Calculations on WZr2SnS8 (C2/m) with TPSS yield a DOS within ~0.4 eV of EF of 0.322 states/eV per atom. With DFT (LDA), we obtain for tetragonal Bi3Tl5 (I4/mcm, tetragonal) ([100] axis strained by +1.5%, remaining dimensions unchanged) a DOS within ~0.4 eV of EF of 0.530 states/eV per atom, a strain-induced change in total energy of 1.199 meV/atom and a uniaxial stress σ (positive in tension) of 0.825 GPa. Calculations on NbW3S4Se4 (P3m1) with PBE+D3(BJ) yield a DOS within ~0.4 eV of EF of 0.200 states/eV per atom. With DFT-PBEsol, we obtain for orthorhombic PtSi (Pnma, orthorhombic) (at the lattice parameters of NiSi) a DOS within ~0.4 eV of EF of 0.197 states/eV per atom. Calculations on orthorhombic W3ZrSi8 (Amm2, orthorhombic) with MS2 yield a DOS within ~0.4 eV of EF of 0.421 states/eV per atom. Calculations on orthorhombic ordered Ta0.125Nb0.875P (Fmm2, orthorhombic) with DFT-PBE yield a DOS within ~0.4 eV of EF of 0.282 states/eV per atom. With DFT-PBEsol, we obtain for monoclinic WHfO4 (Pc, monoclinic) (+2.4% shear deformation between [001] and [010]) a DOS within ~0.4 eV of EF of 0.336 states/eV per atom, a strain-induced change in total energy of 2.533 meV/atom and a shear stress of 3.116 GPa. With DFT-PBEsol, we obtain for rhombohedral FeMn2Te3 (R-3c, rhombohedral) a DOS within ~0.4 eV of EF of 1.096 states/eV per atom, a spin polarisation near the Fermi level of -38.75 % and a largest atomic spin magnetic moment of 2.952 μB. Calculations on orthorhombic MoGeSi (Pmc21, orthorhombic) with DFT-PBE yield a DOS within ~0.4 eV of EF of 0.124 states/eV per atom. With DFT-PBEsol, we obtain for cubic Mn2Cd2O7 (Fd-3m, cubic) a DOS within ~0.4 eV of EF of 0.445 states/eV per atom, a spin polarisation near the Fermi level of 94.88 % and a largest atomic spin magnetic moment of 2.106 μB. Calculations on skutterudite Ru4EuP12 with PBE+U (remark: doubtful) yield a DOS within ~0.4 eV of EF of 0.270 states/eV per atom and a spin polarisation near the Fermi level of 3.10 %. With DFT-r2SCAN, we obtain for Fe3Co2Pt7 (P-4m2) a DOS within ~0.4 eV of EF of 0.522 states/eV per atom, a spin polarisation near the Fermi level of -22.15 % and a largest atomic spin magnetic moment of 3.377 μB. With DFT-PBEsol, we obtain for hexagonal ordered W0.375Mo0.625N (P-6m2, hexagonal) ((0001) biaxial strain, ε∥ = -2.25%, ε⊥ = 0) a DOS within ~0.4 eV of EF of 0.368 states/eV per atom, a strain-induced change in total energy of 30.67 meV/atom and an average in-plane stress (σxx + σyy)/2 (tensile > 0) of -22.82 GPa. Calculations on monoclinic NiNb2Ti5Si8 (Pm, monoclinic) (under biaxial strain of -1% in the (001) plane) with optB86b-vdW yield a DOS within ~0.4 eV of EF of 0.474 states/eV per atom. Calculations on Ga3B3N4As2 (P3m1) with DFT-r2SCAN yield a DOS within ~0.4 eV of EF of 0.251 states/eV per atom. With RPBE, we obtain for orthorhombic InAgCs4H8 (Cmmm, orthorhombic) (remark: doubtful) a DOS within ~0.4 eV of EF of 0.356 states/eV per atom. Calculations on orthorhombic Cr4OTe3Cl4 (Pmm2, orthorhombic) with rev-vdW-DF2 yield a DOS within ~0.4 eV of EF of 0.435 states/eV per atom, a spin polarisation near the Fermi level of 77.73 % and a largest atomic spin magnetic moment of 3.340 μB. Calculations on monoclinic ordered W0.5Mo0.5SeTe (P21/m, monoclinic) (under biaxial strain of -0.8% in the (001) plane) with DFT-PBE yield a DOS within ~0.4 eV of EF of 0.308 states/eV per atom. Calculations on PdAs2 (Pa-3) with DFT-PBEsol yield a DOS within ~0.4 eV of EF of 0.228 states/eV per atom. With DFT-PBEsol, we obtain for TaSi5Ge6 (P-4m2) (at 6 GPa) a DOS within ~0.4 eV of EF of 0.321 states/eV per atom. With DFT (LDA), we obtain for monoclinic WRuTiN3 (Pm, monoclinic) a DOS within ~0.4 eV of EF of 0.441 states/eV per atom. Calculations on monoclinic AlCuCo (Pm, monoclinic) with PBE+D2 yield a DOS within ~0.4 eV of EF of 0.835 states/eV per atom, a spin polarisation near the Fermi level of -45.39 % and a largest atomic spin magnetic moment of 1.127 μB. With DFT-PBE, we obtain for Hf4AuCuAl6 (C2/m) (+1% biaxial strain in the (001) plane) a DOS within ~0.4 eV of EF of 0.645 states/eV per atom. Calculations on cubic W4K3O12 (Im-3m, cubic) with DFT-PBEsol yield a DOS within ~0.4 eV of EF of 0.174 states/eV per atom, a Hill shear modulus of 135.4 GPa, a Young's modulus (Voigt–Reuss–Hill average) of 339.1 GPa, a C11 of 520.9 GPa, a C12 of 81.84 GPa and a C44 of 96.93 GPa. Calculations on tetragonal NbVO4 (I41md, tetragonal) with DFT-PBE yield a DOS within ~0.4 eV of EF of 0.395 states/eV per atom, a spin polarisation near the Fermi level of 89.42 % and a largest atomic spin magnetic moment of 1.685 μB. With LDA (VWN), we obtain for RuNi3Si8 (P4/mmm) (remark: doubtful) a DOS within ~0.4 eV of EF of 0.251 states/eV per atom. Calculations on Co4NiSi10 (Immm) (at 8 GPa) with rSCAN yield a DOS within ~0.4 eV of EF of 0.260 states/eV per atom. With revTPSS, we obtain for NbTi3O8 (C2/m) (+2.4% uniaxial strain along [100]) (remark: doubtful) a DOS within ~0.4 eV of EF of 0.335 states/eV per atom and a spin polarisation near the Fermi level of 35.46 %. Calculations on rubidium-intercalated graphite (RbC8) (under an applied pressure of 16 GPa) with PBE+D3(BJ) (remark: doubtful) yield a DOS within ~0.4 eV of EF of 0.161 states/eV per atom. Calculations on tetragonal Ga2FeTe4 (P-42m, tetragonal) (under biaxial strain of -1% in the (001) plane) with DFT (LDA) yield a DOS within ~0.4 eV of EF of 0.477 states/eV per atom and a largest atomic spin magnetic moment of 2.931 μB. With DFT-r2SCAN, we obtain for hexagonal Co3NiNb2 (P63/mmc, hexagonal) a DOS within ~0.4 eV of EF of 1.424 states/eV per atom. With DFT-r2SCAN, we obtain for trigonal ordered In1.5Ga1.5N2As (P3m1, trigonal) a DOS within ~0.4 eV of EF of 0.132 states/eV per atom.